Ag<sub>4</sub>CrO<sub>4</sub> (space group Cmcm) by PBE+U -> cell volume per atom 14.9 Å³/atom
WCrCN (space group I-4m2), at a pressure of 6 GPa by DFT-PBEsol -> cell volume per atom 9.2 Å³/atom
CoNi<sub>2</sub>Cu (space group P2/m), -2.4% biaxial strain parallel to (010) by MACE-MPA-0 (machine-learned potential) -> cell volume per atom 10.9 Å³/atom
ordered Hf<sub>0.5</sub>Zr<sub>0.5</sub>GeO<sub>4</sub> (space group C2/m), under uniaxial strain of +1.5% in the [010] direction by MACE-MPA-0 (machine-learned potential) -> cell volume per atom 11.4 Å³/atom
Ti<sub>2</sub>NbCN<sub>2</sub> (space group P-3m1), -4.5% biaxial strain parallel to (0001) by DFT-PBEsol -> cell volume per atom 9.4 Å³/atom
PbNbO<sub>3</sub> (space group Pm-3m) by PET-OMAD-S (machine-learned potential) -> cell volume per atom 13.2 Å³/atom
Au<sub>2</sub>O<sub>3</sub>Cl (space group R-3m) by SevenNet-0 (machine-learned potential) -> cell volume per atom 16.1 Å³/atom
AlBN2 (space group Pmma) by vdW-DF -> cell volume per atom 12.5 Å³/atom